First-principles data

[PBEsol] monoclinic In5N2As2Sb (Cm, No. 8), neutral N vacancy (site 1 of 2), 30 atoms/cell: average outward displacement of the defect's nearest neighbors = -0.109 angstrom, maximum host-atom displacement = 0.668 angstrom
[r2SCAN] rhombohedral Ba2LaRuO6 (barium lanthanum ruthenium oxide) (R-3, No. 148), neutral Ba vacancy, 30 atoms/cell (remark: not the ground state): average outward displacement of the defect's nearest neighbors = 0.118 angstrom, maximum host-atom displacement = 0.165 angstrom